Within DFT-r2SCAN, the YSc₂ZrSb₂ (1 0 0) surface in I4mm, #107 (t_film = 6.2 Å) is found to have a surface energy γ of 1.20 J m⁻². the Pt₃Sb₂ (1 1 0) surface in Ibam, #72 (t_film = 11.1 Å) was studied in DFT-r2SCAN, where its surface energy γ equals 1.38 J m⁻². the B₃N₂P (1 0 0) surface in I4̄m2, #119 (t_film = 8.3 Å) was studied in HISS (remark: doubtful: it includes the strain energy of another functional's geometry), where its surface energy γ equals 1.21 J m⁻². Within r²SCAN+SOC, the BaRuP (1 0 1) surface in P4/nmm, #129 (t_film = 3.7 Å) (remark: doubtful: it includes the strain energy of another functional's geometry) is found to have a surface energy γ of 0.98 J m⁻². Within DFT (LDA), the MgIr₄ (1 1 0) surface in I4/m, #87 (t_film = 8.6 Å) (remark: doubtful: it includes the strain energy of another functional's geometry) is found to have a surface energy γ of 3.99 J m⁻². Within rev-vdW-DF2, the (101) surface of V4Ru4Ir5 in I4/m (10.5 Å film) (remark: doubtful: it includes the strain energy of another functional's geometry) is found to have a surface energy γ of 3.44 J m⁻². Within DFT-PBEsol, the (100) surface of Au6AgIn2 in P42/mnm (13.3 Å film) is found to have a surface energy γ of 1.09 J m⁻². the MgPdGa (1 0 0) surface in I4mm, #107 (t_film = 6.5 Å) was studied in DFT-PBEsol, where its surface energy γ equals 1.38 J m⁻².